Calculated properties

We ran LC-ωPBE-D3(BJ)/SMD//B3LYP-D4 on aqueous-phase Si–N bond cleavage by H2O in the silicon nitride model cluster Si(OH)3-NHSi(NH2)3 (microsolvated by 3 additional waters, in pure water, associative channel) (remark: this method missed its lab check) and found that its relative Gibbs energy of the post-reaction complex (25 °C, separated reactants as zero) is -19.9 kJ mol⁻¹.
We ran RPBE on rescaled rev-vdW-DF2 geometries on Cl at a subsurface interstitial site of Ru(10-10) (1.4 Cl nm⁻², minimum-energy site for 2.15 Å ≤ depth ≤ 4.3 Å) (remark: the same calculation in rev-vdW-DF2 missed its lab check on pure metals; metastable, as a structure with a displaced host atom lies over 1 eV lower) and found that its energy of absorption per Cl atom from HCl gas, releasing ½ H2 gas (negative for exothermic uptake) is 7.53 eV and its energy with respect to surface-adsorbed Cl is 8.78 eV.
When the N_Al-derived rearranged defect in Al3Ir in P63/mmc (initially on the 2b Al site) is calculated with RPBE + defect scattering theory (remark: not checked against measurements; the lattice has imaginary phonons in one or more functionals; may not be converged with the cell's size; a host atom left its site as it relaxed; may depend on the cell's size), the Δρ0,avg/c in the dilute limit is 97.7 μΩ cm per at.%.
We ran harmonic transition-state theory on rev-vdW-DF2 on dissociation of adsorbed Si2Cl6 into 2 adsorbed SiCl3 on the Si-terminated NbSi2(10-12) surface precovered with 13.7 F per nm² (lateral cell area: 1.53 nm²) (remark: this method missed its lab check on clean surfaces' barriers; the barrier may be too high, as the path starts above the reactants' lowest state; the surface itself rearranges; the layer rearranges into a higher form than its reference, and a lower one may exist; may include a further rebuilding of the surface; no saddle, and the path may rise further; may be too fast, as any rise to the separated fragments isn't counted) and found that its common logarithm of the reaction probability per surface collision from the gas phase at 300 °C, layer blocking not included is -28.1.
We ran PBEsol on r2SCAN geometries on K diffusing by the vacancy mechanism in IrAl in Pm-3m (substitutional on the Ir site, paired with V_Ir) (remark: not checked against measurements) and found that its vacancy–solute binding energy, positive for attraction is 0.09 eV.
We ran r2SCAN molecular dynamics on one impact of a neutral 50 eV Ar atom on amorphous SiO2 functionalized with 2.1 trimethylsilyloxy and 2.1 OH groups per nm² (normal incidence, aimed 0.1 Å from the highest Si atom, on a line passing 1.55 Å from an H 1.8 Å above the top and 1.67 Å from an H 1.9 Å above the top, slab at 0 K) (remark: the total energy wasn't well conserved; one trajectory, not a mean; a learned potential made the glass) and found that its end-of-run kinetic energy of the non-escaping atoms at t = 349 fs is 13.79 eV, its change in potential energy ΔU at the end of the trajectory, t = 349 fs is 18.95 eV and its energy dissipated by the damping representing the surrounding solid by the end of the 349 fs run is 17.08 eV.
When F substituting for O complexed with interstitial H (F_O–H_i) in α-quartz GeO2 in P3121 (charge 0, atom: F with 1 Ge at 1.75 Å, part of the defect) is calculated with r2SCAN ΔSCF (remark: such values missed their lab check, which had only other elements), the F 1s BE shift referenced to the fluorine-on-oxygen defect with charge +1 is -2.83 eV, the F 1s initial-state CLS vs. F_O (q = +1) is -2.90 eV and the final-state relaxation contribution to the F 1s BE shift (reference: F on the O sublattice at charge +1) is 0.07 eV.
When the reaction SiH2I2* → SiH2I* + I* on Si-terminated TaSi2(10-12) precovered with 11.8 Si per nm² (1.53 nm² cell) is calculated with harmonic transition-state theory on optB88-vdW//rev-vdW-DF2 (remark: the same calculation in rev-vdW-DF2 missed its lab check on clean surfaces' barriers), the log10 of the forward rate coefficient in s⁻¹ at 200 °C is 8.3, the log10 of the forward rate coefficient in s⁻¹ at 300 °C is 9.0, the log10 of the forward rate coefficient in s⁻¹ at 400 °C is 9.5, the log10 of the reverse rate constant in s⁻¹ at 300 °C, per site at unit coverages is -1.1 and the log10 of the reaction probability per incident gas molecule at 300 °C is -1.1.